Calculated properties

- As2B3N6Sc (P3m1): DFT (LDA) (remark: doubtful: it includes the strain energy of another functional's geometry) energy of formation -0.40 eV per atom
- CsRbCl2 (R-3m): DFT-PBE density 2.939 g/cm³, mean distance to the nearest neighbour 3.413 Å, lattice constant a 4.865 Å, lattice constant c 23.91 Å, mean distance from the Cl site to its 6 nearest neighbours 3.445 Å